DFT results

Crystal	System	Functional	Remark	ω_soft (E ∥ a) [cm-1]	Frequency of the soft mode polarized along b [cm-1]	Soft phonon frequency for polarization along c [cm-1]	Ratio of the soft-mode dielectric strength to the ionic permittivity along a	Soft-mode dielectric strength normalised to the sum over all polar phonons (E ∥ b)	Soft-mode share of the c-axis lattice permittivity
LaScO3 crystallized in a perovskite lattice	(001) film at 0% biaxial strain, space group Pnma, pseudocubic axes a ≤ b	DFT-LDA	the same calculation in r2SCAN+rVV10 missed its lab check; r2SCAN+rVV10 missed a lab check of how strain shifts anatase's soft mode	161	141	161	0.29	0.60	0.30
perovskite CaTiO3 with 6 Zr for Ti in 8 formula units	one quasi-random cell, stress-free, space group P21, pseudocubic axes a ≤ b ≤ c	r²SCAN+rVV10	this method missed its lab check; the cell is polar, so this may be a frozen ferroelectric's response	129	124	76	0.13	0.21	0.12